Within DFT (r2SCAN), Al6SnAu (P4/nmm) (SL with (m, n) = (2, 2)) is found to have a calculated density of 5.697 g/cc, a mean nearest-neighbour (NN) spacing of 2.844 Å, a cell parameter a of 4.110 Å, a lattice constant c of 16.49 Å, an average distance d_avg from Sn to the 12 nearest atoms of 2.968 Å and an average distance d_avg from Au to the 12 nearest atoms of 2.852 Å.
Within DFT (PBEsol), In2AlGaO6 (P-6m2) (SL with (m, n) = (1, 1)) is found to have a calculated density of 6.230 g/cc, a mean nearest-neighbour (NN) spacing of 1.964 Å, a cell parameter a of 3.293 Å, a lattice constant c of 11.98 Å, an average distance d_avg from Ga to the 5 nearest atoms of 1.930 Å and an average distance d_avg from Al to the 5 nearest atoms of 1.891 Å.
HfZrMo2N4 (P-6m2) (SL with (m, n) = (1, 1)) was studied in DFT (PBE), where its calculated density equals 9.656 g/cc, its mean nearest-neighbour (NN) spacing equals 2.209 Å, its cell parameter a equals 2.964 Å, its lattice constant c equals 11.70 Å, its average distance d_avg from Hf to the 6 nearest atoms equals 2.316 Å and its average distance d_avg from Zr to the 6 nearest atoms equals 2.357 Å.
Within DFT (PBEsol), Ca2ScReO6 (Fm-3m) is found to have a calculated density of 5.516 g/cc, a mean nearest-neighbour (NN) spacing of 2.102 Å, a cell parameter a of 7.886 Å and an average distance d_avg from Ca to the 12 nearest atoms of 2.789 Å.
Within DFT (r2SCAN), LaYH2O4 (Pm) (SL with (m, n) = (1, 1)) is found to have a calculated density of 5.012 g/cc, a mean nearest-neighbour (NN) spacing of 1.642 Å, a cell parameter a of 4.372 Å, a unit-cell edge length b of 3.775 Å, a lattice constant c of 6.209 Å and a lattice angle β of the conventional cell of 108.2 deg.
La2MnCoGe2 (P-4m2) was studied in DFT (PBEsol) (remark: doubtful), where its calculated density equals 7.390 g/cc, its mean nearest-neighbour (NN) spacing equals 2.633 Å, its cell parameter a equals 4.134 Å, its lattice constant c equals 7.060 Å and its average distance d_avg from Ge to the 4 nearest atoms equals 2.434 Å.
Within DFT (PBEsol), MnNi3Al2Zn2 (P4mm) (SL with (m, n) = (2, 2)) is found to have a calculated density of 7.254 g/cc, a mean nearest-neighbour (NN) spacing of 2.476 Å, a cell parameter a of 2.795 Å, a lattice constant c of 12.18 Å, an average distance d_avg from Al to the 8 nearest atoms of 2.492 Å and an average distance d_avg from Zn to the 8 nearest atoms of 2.499 Å.
InGa3P4 (Pmm2) was studied in DFT (PBEsol), where its calculated density equals 4.363 g/cc, its mean nearest-neighbour (NN) spacing equals 2.376 Å, its cell parameter a equals 3.915 Å, its unit-cell edge length b equals 7.852 Å, its lattice constant c equals 5.545 Å and its average distance d_avg from P to the 4 nearest atoms equals 2.403 Å.
Within DFT (PBEsol), BaSrTi2O6 (P4/mmm) (SL with (m, n) = (1, 1)) is found to have a calculated density of 5.651 g/cc, a mean nearest-neighbour (NN) spacing of 2.131 Å, a cell parameter a of 5.576 Å, a lattice constant c of 3.937 Å, an average distance d_avg from Ba to the 12 nearest atoms of 2.801 Å and an average distance d_avg from Sr to the 12 nearest atoms of 2.773 Å.
Within DFT (PBEsol), Hf2Co4SiGe (P4/mmm) (SL with (m, n) = (1, 1)) is found to have a calculated density of 11.22 g/cc, a mean nearest-neighbour (NN) spacing of 2.489 Å, a cell parameter a of 2.824 Å, a lattice constant c of 12.87 Å, an average distance d_avg from Si to the 8 nearest atoms of 2.383 Å and an average distance d_avg from Ge to the 8 nearest atoms of 2.427 Å.
HfSnGeSiO8 (I-4) (SL with (m, n) = (1, 1)) was studied in DFT (PBEsol), where its calculated density equals 7.264 g/cc, its mean nearest-neighbour (NN) spacing equals 1.786 Å, its cell parameter a equals 4.760 Å, its lattice constant c equals 10.61 Å, its average distance d_avg from Sn to the 4 nearest atoms equals 2.073 Å and its average distance d_avg from Hf to the 4 nearest atoms equals 2.117 Å.
Within DFT (PBE), InGaAsP (P-4m2) (SL with (m, n) = (2, 2)) is found to have a calculated density of 4.820 g/cc, a mean nearest-neighbour (NN) spacing of 2.503 Å, a cell parameter a of 4.127 Å, a lattice constant c of 11.75 Å, an average distance d_avg from Ga to the 4 nearest atoms of 2.470 Å and an average distance d_avg from In to the 4 nearest atoms of 2.600 Å.
TiVSiGe (Pmmn) (SL with (m, n) = (1, 1)) was studied in DFT (r2SCAN), where its calculated density equals 5.766 g/cc, its mean nearest-neighbour (NN) spacing equals 2.520 Å, its cell parameter a equals 3.509 Å, its unit-cell edge length b equals 4.424 Å, its lattice constant c equals 7.404 Å and its average distance d_avg from Si to the 12 nearest atoms equals 2.723 Å.
Within DFT (PBEsol), LiScSeS (P3m1) (SL with (m, n) = (2, 2)) is found to have a calculated density of 3.070 g/cc, a mean nearest-neighbour (NN) spacing of 2.500 Å, a cell parameter a of 4.458 Å, a lattice constant c of 10.24 Å, an average distance d_avg from S to the 5 nearest atoms of 2.535 Å and an average distance d_avg from Se to the 5 nearest atoms of 2.603 Å.
Ru2Co2Zn2SiGe (P-4m2) (SL with (m, n) = (2, 2)) was studied in DFT (PBEsol), where its calculated density equals 9.501 g/cc, its mean nearest-neighbour (NN) spacing equals 2.494 Å, its cell parameter a equals 4.084 Å, its lattice constant c equals 11.55 Å, its average distance d_avg from Ge to the 8 nearest atoms equals 2.517 Å and its average distance d_avg from Si to the 8 nearest atoms equals 2.486 Å.
Ag (Fm-3m) was studied in DFT (PBEsol), where its calculated density equals 10.76 g/cc, its mean nearest-neighbour (NN) spacing equals 2.866 Å, its cell parameter a equals 4.054 Å and its average distance d_avg from Ag to the 12 nearest atoms equals 2.866 Å. In the lab, Ag (Fm-3m) shows a density of 10.5 g/cm³ (cubic close-packed) and a = 4.087 Å (298 K).